First-principles data

DFT-r2SCAN predicts that SnVAsO₆ (P312, No. 149) (remark: not the ground state; without LO-TO splitting) has a top optical phonon of 705 cm-1. DFT-r2SCAN gives ordered AlAs₀.₂Sb₀.₈ (R3m, No. 160) (-1.6% biaxial strain in the (0001) plane) a lowest optical phonon at the zone centre (negative if imaginary) of 40.12 cm⁻¹, a mean lattice thermal conductivity at 300 K of 35.23 W/(m K), a lattice thermal conductivity across the c axis at 300 K of 38.69 W/(m K) and a mean lattice thermal conductivity at 300 K with a single isotope of each element of 36.05 W/(m K).